DFT results

breakdown of CHCCH already adsorbed on iridium (111) into CHC* and CH* by harmonic transition-state theory on r2SCAN+rVV10//rev-vdW-DF2 (remark: the same calculation in rev-vdW-DF2 missed its lab check on barriers) => 200 °C forward rate constant, log10(k/s⁻¹) 0.0, 300 °C forward rate constant, log10(k/s⁻¹) 2.3, 400 °C forward rate constant, log10(k/s⁻¹) 3.9, log₁₀(k_−1/s⁻¹), reverse step, per site with θ = 1 for each reacting adsorbate, T = 300 °C -0.3
Ru(10-15) surface reaction Cp → cyclo[CCHCHCHCH] + H (all species adsorbed) by harmonic transition-state theory on optB88-vdW//rev-vdW-DF2 (remark: the same calculation in rev-vdW-DF2 missed its lab check on barriers) => 200 °C forward rate constant, log10(k/s⁻¹) 8.9, 300 °C forward rate constant, log10(k/s⁻¹) 9.6, 400 °C forward rate constant, log10(k/s⁻¹) 10.1, log₁₀(k_−1/s⁻¹), reverse step, per site with θ = 1 for each reacting adsorbate, T = 300 °C 6.6